Simulation summary

| Compound | Case | Functional | Remark | C_Q(¹⁷O) [MHz] |
|---|---|---|---|---|
| amorphous InGaZnO₄ (a-InGaZnO₄) | O atom (bonded to 1 In, 1 Ga and 2 Zn; to 1 In, 2 Ga and 1 Zn without the defect; 3.52 Å from the defect) at an O vacancy holding two H (charge +2; as one H on metal and a hydroxyl; the missing O was bonded to 2 In and 1 Zn; nearest metals In at 2.0 Å, In at 2.3 Å, Zn at 2.7 Å, Ga at 3.4 Å and Ga at 3.6 Å) | LAK on r2SCAN geometries | such values missed their lab check; a learned potential made the glass; the structure isn't a minimum in HSE06 | -2.58 |